Simulation summary

Te8TiW (P422, no. 89), -2.4% equibiaxial strain in (001) | DFT (PBEsol) (remark: doubtful) | energy relative to the unstrained cell 12.95 meV/atom
γ-TeO2 (P212121), +0.75% biaxial strain in the (001) plane | DFT (PBE) | energy relative to the unstrained cell 0.015 meV/atom | mean in-plane stress, positive in tension 0.269 GPa
zinc-blende cadmium(II) sulfide, +3% biaxial strain in (001), no Poisson relaxation | Stillinger-Weber (force field) | energy relative to the unstrained cell 19.33 meV/atom | mean in-plane stress, positive in tension 3.937 GPa
Co2Cu2Ni (P3m1, no. 156), +1.5% strain along [0001], no Poisson relaxation | EAM (force field) | energy relative to the unstrained cell 2.194 meV/atom | uniaxial stress, positive in tension 4.041 GPa
GeLi8O6 (P63cm, no. 185), +4.5% [1-100] uniaxial strain | rigid-ion Morse (force field) | energy relative to the unstrained cell 5.620 meV/atom | uniaxial stress, positive in tension 4.136 GPa
S6VY, 2D slab, isotropic in-plane strain of +4.8% | DFT (PBEsol) (remark: doubtful) | energy relative to the unstrained cell 18.46 meV/atom | mean in-plane stress, positive in tension 3.014 N/m
CdZnS2 (P-4m2), +0.75% biaxial strain in the (001) plane | MACE-MPA-0 (machine-learned potential) | energy relative to the unstrained cell 0.501 meV/atom | mean in-plane stress, positive in tension 0.466 GPa
GeHf2O6 (C2), +1.2% biaxial strain in the (100) plane | SevenNet-l3i5 (machine-learned potential) | energy relative to the unstrained cell 0.812 meV/atom | mean in-plane stress, positive in tension 0.462 GPa